Crystal & Space group & Case & Method & Remark & Result \\
\hline
AuPd$_2$La$_5$ & I4/mcm & Pd$_{\mathrm{Au}}^{×}$, 32-atom supercell, elemental reference states & r²SCAN+SOC & doubtful: it includes the strain energy of another functional's geometry & defect formation energy 0.33 eV \\
In2Ga2Al3Sb7 & P1 & neutral Sb-on-Al antisite (site 2 of 3), 28-atom cell & r²SCAN & - & computed gap between filled and empty levels 0.076 eV \\
BaSi$_2$(001) & P4$_3$32 & 5.0 Å thick layer & r²SCAN+SOC & doubtful: it includes the strain energy of another functional's geometry & surface energy 0.74 J/m2 \\
CaLi$_2$I$_4$ & C2/m & - & DFT-LDA & - & computed band gap 3.72 eV \\
VAl$_2$O$_5$(001) & Cmcm & 9.6 Å thick layer & r²SCAN & - & ionization energy 5.70 eV \\
L12 Cu$_3$Pt & - & Na$_{\mathrm{Pt}}$, doped with 12.5% sodium & r²SCAN & - & density of states within about 0.4 eV of the Fermi level 0.360 states/eV per atom \\
NbW8 & I4/mmm & (100) surface, 14.3 Å film & r²SCAN & - & density of states within about 0.2 eV of the Fermi level 0.685 states/eV per atom \\
AlCuSe$_2$(11-20) & R3m & 5.9 Å thick layer & r²SCAN & - & surface energy 0.36 J/m2 \\
La$_2$SrP(11-20) & R3m & 8.1 Å thick layer & r²SCAN & - & computed band gap 0.00 eV \\
Fe$_4$LuB & P6/mmm & Lu$_{\mathrm{Fe}}^{×}$ (12-fold site), periodic cell with 36 atoms & GGA-PBEsol & - & density of states within about 0.4 eV of the Fermi level 0.904 states/eV per atom; spin polarisation near the Fermi level -19.98 %; net spin moment of the cell 36.63 μB; largest spin moment on one atom 2.187 μB \\
Al$_2$Cs$_2$P$_2$O$_9$ & P-1 & V$_{\mathrm{P}}^{×}$, 45-atom supercell, elemental reference states & DFT-LDA & doubtful: it includes the strain energy of another functional's geometry & defect formation energy 12.25 eV \\
OsLi$_3$O$_4$(010) & C2/m & 7.2 Å thick layer & HSE & not the ground state & work function 5.51 eV \\
WV$_4$Ti & F-43m & Nb$_{\mathrm{W}}$, 1 in every 4 substituted & GGA-PBEsol & - & density of states within about 0.4 eV of the Fermi level 1.368 states/eV per atom \\
Pd$_2$Yb & Fd-3m & - & GGA-PBEsol & doubtful: two programs disagree under PBEsol & energy of formation -0.71 eV/atom \\
MnRhP & Pnma & - & GGA-PBEsol & - & lowest optical phonon at the zone centre (negative if imaginary) 102.3 cm⁻¹ \\
TaRb$_2$F$_2$Br$_4$ & C2/m & - & vdW-DF2 & doubtful: it includes the strain energy of another functional's geometry & energy of formation -2.27 eV/atom \\
Ba3CoC4 & P-1 & - & PBEsol+DMFT & - & largest lasting moment of a d shell in the paramagnet 0.484 μB; largest instantaneous moment of a d shell 1.369 μB; mass enhancement of the quasiparticles 1.541 \\
Al$_3$Co$_4$Ta(100) & I4/mmm & 10.2 Å thick layer & r²SCAN & - & work function 4.70 eV \\
ZnHg$_2$MgS$_4$ & R3m & - & SevenNet-l3i5 (machine-learned potential) & - & lowest optical phonon at the zone centre (negative if imaginary) 24.05 cm⁻¹ \\
CrAgP$_2$S$_6$ & P2/c & 2D sheet, layer count 2 & rVV10 & not the ground state; doubtful & hole mass (harmonic mean over directions) 1.403 m_e \\
InAgSe$_2$ & R-3m & - & r²SCAN & - & density of states within about 0.4 eV of the Fermi level 0.281 states/eV per atom \\
ZnMgSr$_2$(110) & Fm-3m & 11.2 Å thick layer & r²SCAN+D3(BJ)-ATM & - & density of states within about 0.2 eV of the Fermi level 0.879 states/eV per atom \\
HfSi$_2$C$_3$ & P3m1 & - & r²SCAN & - & lattice constant a 3.226 Å; lattice constant c 16.15 Å \\
SbAlTe$_3$ & P-1 & - & N12-SX & - & mean electron mass 0.22 m_e \\